## orthorhombic Na$_2$Al$_2$Si$_3$O$_{10}$ in Fdd2, no. 43
DFT-r2SCAN results
net magnetization: 0.00 μB/atom

## monoclinic Ba$_2$Zr$_3$S$_8$ in C2/m, no. 12
r²SCAN+rVV10 results
net magnetization: 0.00 μB/atom

## rhombohedral La$_{15}$Cu$_{16}$ScO$_{48}$ in R3, no. 146
r²SCAN+U results
net magnetization: 0.00 μB/atom

## V6GaBi in Pm-3
DFT-r2SCAN results
net magnetization: 0.00 μB/atom

## monoclinic AsSe$_2$ in C2/m, no. 12
r²SCAN+rVV10 results
net magnetization: 0.00 μB/atom

## trigonal Ca$_{24}$Ru$_5$VO$_{36}$ in P-3, no. 147
DFT-r2SCAN results
remark: the magnetic order is undecided
net magnetization: 0.05 μB/atom

## AgMgGaSe3 in Cm
DFT-r2SCAN results
net magnetization: 0.00 μB/atom

## orthorhombic LiAuS in Fddd, no. 70
r²SCAN+rVV10 results
net magnetization: 0.00 μB/atom

## chalcopyrite CaGeN$_2$
DFT-HSE06 results
net magnetization: 0.00 μB/atom

## trigonal Hg$_4$CdTe$_5$ in P3m1, no. 156
r²SCAN+rVV10 results
net magnetization: 0.00 μB/atom

## orthorhombic Cd$_{11}$Zn$_4$NbTe$_{16}$ in Fmm2, no. 42
r²SCAN+rVV10 results
remark: the magnetic order is undecided
net magnetization: 0.09 μB/atom

## orthorhombic TiMoB$_2$ in Amm2, no. 38
r²SCAN+rVV10 results
net magnetization: 0.00 μB/atom

## orthorhombic SrBiVO$_5$ in Pbca, no. 61
r²SCAN+U results
net magnetization: 0.00 μB/atom

## Pt7Sn8ReS8 in P1
r²SCANh results
net magnetization: 0.00 μB/atom

## orthorhombic CuMnGaS$_3$ in C222$_1$, no. 20
r²SCAN+rVV10 results
net magnetization: 0.00 μB/atom

## orthorhombic Ce$_2$Rh$_3$Bi$_5$ in Cmc2$_1$, no. 36
DFT-r2SCAN results
remark: the magnetic order is undecided
net magnetization: 0.02 μB/atom

## orthorhombic CsNaSi$_2$O$_5$ in Pna2$_1$, no. 33
DFT-r2SCAN results
net magnetization: 0.00 μB/atom

## orthorhombic FeB$_2$O$_4$ in Pbcn, no. 60
DFT-r2SCAN results
remark: the magnetic order is undecided
net magnetization: 0.00 μB/atom

## monoclinic Zn$_{16}$Hf$_7$OsO$_{32}$ in C2/m, no. 12
r²SCANh results
remark: the magnetic order is undecided
net magnetization: 0.04 μB/atom

## orthorhombic Pt$_2$Se in Pnma, no. 62
DFT-r2SCAN results
net magnetization: 0.00 μB/atom

## tetragonal Fe$_4$Co$_5$ in I4/mmm, no. 139
r²SCAN+rVV10 results
net magnetization: 2.32 μB/atom

## tetragonal Mg$_2$Cd$_3$Se$_5$ in I-4m2, no. 119
DFT-HSE06 results
net magnetization: 0.00 μB/atom

## tetragonal LiScCr$_2$O$_8$ in I-4m2, no. 119
r²SCAN+U results
net magnetization: 0.00 μB/atom

## MgHgZn2S4 in I-42m
r²SCANh results
net magnetization: 0.00 μB/atom

## Y4Ru4O13F in Imm2
DFT-r2SCAN results
net magnetization: 0.00 μB/atom

## rhombohedral Bi$_3$AsTe$_6$ in R3m, no. 160
r²SCAN+D4 results
net magnetization: 0.00 μB/atom

## foordite SnNb$_2$O$_6$
r²SCAN+rVV10 results
net magnetization: 0.00 μB/atom

## monoclinic BiMg$_2$O$_4$ in C2/m, no. 12
DFT-r2SCAN results
net magnetization: 0.00 μB/atom

## NiAs-type PtBi in P63/mmc
DFT-r2SCAN results
net magnetization: 0.00 μB/atom

## triclinic Zr$_4$Mo$_7$O$_{28}$(SO$_4$) in P1, no. 1
r²SCANh results
net magnetization: 0.00 μB/atom

## orthorhombic Rh$_2$Zn$_2$B in Cmcm, no. 63
DFT-r2SCAN results
net magnetization: 0.00 μB/atom

## LaAu2Zn4 in P42/mnm
DFT-r2SCAN results
net magnetization: 0.00 μB/atom